Calculated properties

* reaction [Si(OH)₄] + C₂H₄O₂ ⇌ [Si(C₂H₃O₂)(OH)₃] + H₂O in aqueous solution, ligand, in any protonation state: acetate: PBE0-D3(BJ)/SMD//B3LYP-D4 with no outer waters (remark: not checked against measurements, and ωB97M-V/SMD's mean absolute error on binding constants is 8.1 log units) log_10 K (25 °C) -3.6